Calculated properties

| compound | case | functional | remark | electric quadrupole coupling constant C_Q of the O-17 nucleus [MHz] |
|---|---|---|---|---|
| low-density a-InGaZnO$_{4}$ (ρ = 4.75 g/cm³) | O atom (bonded to 1 In, 1 Ga and 2 Zn at 1.93 to 2.15 Å), no defects, quench #4 | LAK on r2SCAN geometries | such values missed their lab check; a learned potential made the glass | 1.77 |